DFT results

DFT-HSE06 predicts that V_O near the SiO2/Si(001) interface, model 2 (interface 1, depth 5.2 Å into a-SiO2, 2 silicon neighbors) (remark: one site in one model; a metastable level; this method missed its lab check; includes rebonding) has a mass-weighted displacement ΔQ between the charge states (+2/+1) of 12.5 amu^½ Å.
DFT-HSE06 predicts that the La_Hf–V_O complex in monoclinic HfO2 (O site type: 3 × Hf at mean 2.08 Å, spin polarization 1 μB at q = 0 and 0 μB at q = -1) has a mass-weighted displacement ΔQ between the charge states (0/-1) of 2.82 amu^½ Å and a largest displacement of an atom between the charge states (0/-1) of 0.16 Å.
DFT-HSE06 gives the Zr_Si defect in β-Si3N4 (net spin moment: 0 μB for charge 0, 1 μB for charge -1) a mass-weighted displacement ΔQ between the charge states (0/-1) of 1.79 amu^½ Å and a largest displacement of an atom between the charge states (0/-1) of 0.15 Å.
HISS gives the V_Si defect in sinoite (Si2N2O) (net spin moment: 1 μB for charge +1, 0 μB for charge 0) a mass-weighted displacement ΔQ between the charge states (+1/0) of 1.76 amu^½ Å and a largest displacement of an atom between the charge states (+1/0) of 0.23 Å.
DFT-HSE06 predicts that Ti on Ge's site in rutile GeO2 (space group P42/mnm) (net spin 0 μB at charge 0 and 1 μB at charge -1) has a mass-weighted displacement ΔQ between the charge states (0/-1) of 0.94 amu^½ Å and a largest displacement of an atom between the charge states (0/-1) of 0.07 Å.
HISS gives the Os_Si defect in alpha-quartz SiO2 (total spin moment of 2 μB in the 0 charge state and 3 μB in the -1 charge state, with a metastable structure in the 0 charge state) a mass-weighted displacement ΔQ between the charge states (0/-1) of 3.08 amu^½ Å and a largest displacement of an atom between the charge states (0/-1) of 0.28 Å.
DFT-HSE06 gives a vacant Si site near the SiO2/4H-SiC interface, SiO2 on both polar faces (0.7 Å into the 4H-SiC from interface 1, the Si face, (0001), of 4H-SiC against SiO2, at a site bonded to 3 C + 1 O) (remark: one site in one model; the defect moves or rebonds away from this site; includes a wider rearrangement of the stack; not converged with the cell's size; this method missed its lab check; includes rebonding) a mass-weighted displacement ΔQ between the charge states (0/-2) of 22.8 amu^½ Å.
DFT-HSE06 predicts that the Se_O defect in InGaZnO4 (space group P2/m, no. 10) (ordered cation arrangement, at the O site with 2 Ga and 2 Zn nearest neighbours, mean distance 2.03 Å, net magnetization 1 μB in charge state +3 and 0 μB in charge state +2, metastable structure in charge state +3) (remark: one charge is never the lowest (negative U); one charge would lose its carrier to a band) has a mass-weighted displacement ΔQ between the charge states (+3/+2) of 4.69 amu^½ Å and a largest displacement of an atom between the charge states (+3/+2) of 0.26 Å.
DD-r2SCAN predicts that the Cr_Zr defect in monoclinic ZrO2 (net spin moment: 2 μB for charge 0, 3 μB for charge -1) has a mass-weighted displacement ΔQ between the charge states (0/-1) of 2.06 amu^½ Å and a largest displacement of an atom between the charge states (0/-1) of 0.14 Å.
DFT-r2SCAN gives the Sb_Si–V_Si complex in Si (net spin moment: 0 μB for charge +1, 1 μB for charge 0) (remark: the spin is unsure) a mass-weighted displacement ΔQ between the charge states (+1/0) of 1.44 amu^½ Å and a largest displacement of an atom between the charge states (+1/0) of 0.10 Å.
DD-r2SCAN gives Fe on C's site in C (space group Fd-3m) (net spin 1 μB at charge +1 and 0 μB at charge 0) a mass-weighted displacement ΔQ between the charge states (+1/0) of 0.20 amu^½ Å and a largest displacement of an atom between the charge states (+1/0) of 0.02 Å.
DFT-HSE06 predicts that H at an interstitial site near the interface between HfO2/SiO2 and strained Si0.75Ge0.25(001) (in-plane lattice parameter of Si) (0.5 Å inside Si0.75Ge0.25 from interface 4, where its bottom (001) surface meets SiO2, bonds to 1 Si in charge state +1 and to 1 Si in charge state -1) (remark: one site in one model; a metastable level; this method missed its lab check; includes rebonding) has a mass-weighted displacement ΔQ between the charge states (0/-1) of 7.6 amu^½ Å.
DD-r2SCAN predicts that interstitial Ru in alpha-Al2O3 (space group R-3c) (net spin 0 μB at charge +2 and 1 μB at charge +1) has a mass-weighted displacement ΔQ between the charge states (+2/+1) of 1.61 amu^½ Å and a largest displacement of an atom between the charge states (+2/+1) of 0.19 Å.
DFT-HSE06 predicts that interstitial hydrogen near the interface between amorphous HfO2 and the underlying amorphous In3GaZn2O8 (depth of 3.0 Å in amorphous In3GaZn2O8 from interface 1, 1 O neighbor(s) in charge state +1, 1 Ga and 1 In neighbor(s) in charge state -1) (remark: one site in one model; one charge is only metastable; this method missed its lab check; includes rebonding) has a mass-weighted displacement ΔQ between the charge states (+1/-1) of 14.6 amu^½ Å.
HISS predicts that the C_N defect in AlN (net spin moment: 1 μB for charge +4, 0 μB for charge +3) (remark: it has rearranged away from the named sites; one charge is never the lowest (negative U); an unsure charge correction) has a mass-weighted displacement ΔQ between the charge states (+4/+3) of 2.61 amu^½ Å and a largest displacement of an atom between the charge states (+4/+3) of 0.39 Å.
DFT-HSE06 gives the In_Ga–V_N complex in GaN (net spin moment: 1 μB for charge +2, 0 μB for charge +1) a mass-weighted displacement ΔQ between the charge states (+2/+1) of 3.33 amu^½ Å and a largest displacement of an atom between the charge states (+2/+1) of 0.19 Å.
HISS gives the As_O defect in monoclinic Ga2O3 (O site type: 4 × Ga at mean 2.01 Å, spin polarization 0 μB at q = +5 and 1 μB at q = +4) (remark: it has rearranged away from the named sites; the same atoms are lower as another defect; one charge is never the lowest (negative U); an unsure charge correction) a mass-weighted displacement ΔQ between the charge states (+5/+4) of 4.06 amu^½ Å and a largest displacement of an atom between the charge states (+5/+4) of 0.32 Å.
DFT-HSE06 gives Hg on Ge's site in diamond-cubic Ge (space group Fd-3m) (net spin 1 μB at charge -1 and 0 μB at charge -2) a mass-weighted displacement ΔQ between the charge states (-1/-2) of 1.55 amu^½ Å and a largest displacement of an atom between the charge states (-1/-2) of 0.05 Å.
DD-r2SCAN gives the P_Si defect in zircon-type HfSiO4 (net spin moment: 0 μB for charge -1, 1 μB for charge -2) (remark: it has rearranged away from the named sites; one charge is never the lowest (negative U)) a mass-weighted displacement ΔQ between the charge states (-1/-2) of 3.83 amu^½ Å and a largest displacement of an atom between the charge states (-1/-2) of 0.45 Å.
DFT-HSE06 gives interstitial H near the interface of pseudomorphic Ge on Si(001) (2.7 Å into the Si from interface 1, bonded to 1 Ge + 1 Si at charge +1, bonded to 1 Si at charge -1) (remark: one site in one model; one charge is only metastable; its depth differs with its charge; this method missed its lab check; includes rebonding) a mass-weighted displacement ΔQ between the charge states (+1/-1) of 6.8 amu^½ Å.
DFT-HSE06 predicts that a near-interface Si dangling bond with three O back-bonds at SiO2/Si-strained Si0.5Ge0.5(001) (at a depth of 3.2 Å in amorphous SiO2 from interface 2) (remark: one site in one model; one charge is only metastable; this method missed its lab check; includes rebonding) has a mass-weighted displacement ΔQ between the charge states (0/-1) of 9.9 amu^½ Å.
DFT-HSE06 predicts that a V_O centre in the near-interface region of Al2O3 on cation-terminated In0.5Ga0.5As(001) (0.0 Å into the amorphous Al2O3 from interface 2, the lower cation-terminated (001) face of In0.5Ga0.5As against Al2O3, at a site bonded to 1 Al + 1 Ga + 1 In) (remark: one site in one model; one charge is only metastable; not converged with the cell's size; a lower structure may be missing; this method missed its lab check; includes rebonding) has a mass-weighted displacement ΔQ between the charge states (+2/0) of 11.7 amu^½ Å.
HISS gives interstitial H in HfZrO4 (space group Pc) (net spin 0 μB at charge +1 and 1 μB at charge 0) (remark: one charge is never the lowest (negative U)) a mass-weighted displacement ΔQ between the charge states (+1/0) of 1.84 amu^½ Å and a largest displacement of an atom between the charge states (+1/0) of 0.38 Å.
DFT-r2SCAN gives the V_P defect in InP (net spin moment: 0 μB for charge +3, 1 μB for charge +2) (remark: one charge is never the lowest (negative U)) a mass-weighted displacement ΔQ between the charge states (+3/+2) of 7.23 amu^½ Å and a largest displacement of an atom between the charge states (+3/+2) of 0.35 Å.
DFT-HSE06 gives the Re_Si defect in 4H-SiC (Si(k) site, total magnetization 1 μ_B (q = +2) and 2 μ_B (q = +1)) a mass-weighted displacement ΔQ between the charge states (+2/+1) of 0.58 amu^½ Å and a largest displacement of an atom between the charge states (+2/+1) of 0.06 Å.